Calculations on an O atom (neighbours Ga at 1.86 Å (which has 4 O), Ga at 1.91 Å (5 O), Zn at 2.00 Å (4 O)) in amorphous InGaZnO4 quenched at 3 K/ps (no defects, quench #3, broadening = 1 eV, energy calibrated to expt. ZnO peak) with r²SCAN with half a core hole (remark: not checked against measurements; a learned potential made the glass) yield an O K-edge absorption cross section at the 1st of 3 peaks of 1.53 Mb, an oxygen K-edge photoabsorption cross section at peak 2 of 3 of 0.75 Mb and an O K-edge absorption cross section at the 3rd of 3 peaks of 0.84 Mb.